Calculated properties

Crystal, Symmetry, Case, Theory, Remark, Result
(V_O + 2H) defect near the interface of Al₂O₃ with the GaN(0001) substrate, -, "Al₂O₃/GaN interface #1 (Ga-polar, (0001)), 1.1 Å on the amorphous Al₂O₃ side", DFT (r2SCAN), one site in one model; not checked against measurements, binding energy (positive if bound) relative to 2 separate atoms of interstitial H 5.1 Å into the amorphous Al2O3 (Fermi level at the CBM of GaN) 1.19 eV
transition state in the aqueous oxidation of the Si-Si bond of Si(SiH3)(OH)2-SiH3 (a cluster model of silicon) by H2O2, -, "no further explicit waters, etchant at 1 mol/L, one-step oxidation; at this point: 2 Si-O bonds form, Si-Si breaks, O-O breaks and H transfer", ωB97M-V/SMD//B3LYP-D4, "probably too high, as this functional overestimates saddles with a long O-O bond", WBI of the Si–Si bond to the leaving group 0.65; IAO atomic charge at the Si centre 1.22 e; IAO charge q(Si) of the leaving atom 0.34 e; WBI of the forming Si–O bond 0.35
amorphous In-Ga mixed oxide with a molar In-to-Ga ratio of 1:2, -, "Ga atom (neighbours O at 1.82, 1.88, 1.91 and 1.92 Å; nearest metal Ga at 2.99 Å; 2.25 Å from the defect) at an O vacancy (charge +2; the missing O was bonded to 3 Ga; nearest metals Ga at 2.0 Å, Ga at 2.1 Å, Ga at 2.2 Å, In at 3.2 Å and Ga at 3.7 Å)", DFT (r2SCAN), "not checked against measurements; a learned potential made the glass; includes a lasting rearrangement of the glass; without the cell's charged background, about 0.2 eV higher per unit of positive charge; with the core hole its sign may differ", "Ga 1s XPS binding energy shift (initial-state approximation) referenced to the mean of all Ga sites in the defect-free film 0.90 eV; ΔEB(Ga 1s, initial state) with respect to the same site in the defect-free cell 0.81 eV"
wurtzite AlN, #186, "interstitial iron (Feᵢ), defect charge +3, spin moment 1 μB, n_def = 1×10²⁰ cm⁻³, scattering by free carriers excluded, direction-averaged", r2SCAN + T-matrix and Boltzmann transport, this method missed its lab check on dopants that give free carriers; the defect's scattering is probably a little low; leaves out scattering by the defect's spin or reorientation, lattice thermal conductivity reduction at 300 K 56 %; added lattice thermal resistivity Δ(1/κL) at 300 K 3.6 m K/kW
"thermal ALD of W on W(110) from WCl5, then CH3CH2OH", -, "doses: 10 Pa for 2 s then 100 Pa for 10 s, with 5 s purges", a mean-field microkinetic model on optB88-vdW//rev-vdW-DF2 (worse than guessing on published processes), "this model missed its lab check; no growth of W, with solid WCl3 favoured; that may be false, as this functional puts deposition too far uphill", net number of W atoms deposited per unit area per cycle at 200 °C 0.00 atoms/nm²
dimethylamine (DMA) on clean Cu(110), -, associative (non-dissociative) adsorption at 0.93 nm⁻², vdW-DF2, the same calculation in r2SCAN+rVV10 missed its lab check, Ead (negative values indicate attraction to the surface) -0.89 eV
amorphous In-Zn mixed oxide with a molar In-to-Zn ratio of 1:3, -, "O atom (bonded to 2 In and 1 Zn at 1.93 to 2.12 Å), quenched, defect-free, sample ID 5", HSE06 on r2SCAN geometries, such values missed their lab check; a learned potential made the glass, ¹⁷O quadrupole coupling C_Q (eQV_zz/h) 4.92 MHz
As on Sn's site in free-standing monolayer 1T-SnSe2, -, -, r2SCAN+rVV10, such values missed their lab check, (+/0) CTL above the VBM -0.04 eV; (+/0) CTL below the CBM 1.14 eV; ε(+1/0) vs. vacuum -6.37 eV; (0/-) CTL above the VBM 0.66 eV; (0/-) CTL below the CBM 0.45 eV; ε(0/-1) vs. vacuum -5.68 eV
amorphous In-Ga-Zn-O (In:Ga:Zn = 5:1:6), -, "In atom (neighbours O at 2.09, 2.18, 2.19 and 2.27 Å; nearest metal Zn at 3.03 Å; 1.96 Å from the defect) with the most spin in its sphere at an O vacancy with one H 3.5 Å away (charge 0; as H on metal; the missing O was bonded to 3 In; the metals nearest to the vacant site are In at 2.0 Å, In at 2.3 Å, In at 2.5 Å, In at 2.8 Å and Zn at 3.4 Å)", DFT (r2SCAN), a learned potential made the glass; it may ionize in a larger cell; this form is never the stable one in HSE06, s-like net spin within the atom's PAW radius 0.091 electrons; p-projected spin density integrated over the atomic PAW sphere 0.067 electrons; d-orbital spin population in the atom's PAW sphere 0.007 electrons
CaMgSi₂O₆ (amorphous), -, "reaction Ca-O + HF → Ca-F + H-O of one molecule with one Ca-O bond, representative site with a 2.36 Å Ca–O bond, target Ca bound to 6 O, leaving O bound to 1 Si, 1 Mg and 1 Ca inclined at 104° and 129° to the bond", r2SCAN+rVV10, this method missed its lab check on reaction energies; a learned potential made the glass; other bonds change too; the search is unsure in glasses with a metal; the attacked bond doesn't fully break, "reaction energy ΔE referenced to the isolated molecule and the bare glass, negative if favorable -0.25 eV"
3C-GaP, -, "molybdenum on the gallium site (Mo_{Ga}), energetically preferred configuration in each charge state", hybrid DFT (HSE06), not checked against measurements, "V_rel (q = 0) 2.0 Å3; (dE_f/dε_∥)_min over orientations, (001) biaxial strain, tension positive, q = 0 -21 meV/%; maximum dE_f/dε over defect orientations for biaxial tensile strain in the (001) plane, charge state 0 4 meV/%; minimum ∂E_form/∂ε over orientations, uniaxial tension along [110] with lateral relaxation, charge state 0 -10 meV/%; strain sensitivity of the defect formation energy under [110] uniaxial tensile stress, signed maximum over orientations (q = 0) 2 meV/%"
dissociation of adsorbed SiHN(CH₃)₂ into adsorbed SiN(CH₃)₂ and H on the Si/Ti-terminated Ti₅Si₃(0001) surface, -, -, optB88-vdW//rev-vdW-DF2, "the same calculation in rev-vdW-DF2 missed its lab check; the program warned about an electronic state; the barrier may be too low, as DFT didn't follow the whole path", "forward barrier Ea,fwd, referenced to the adsorbed reactant 0.74 eV"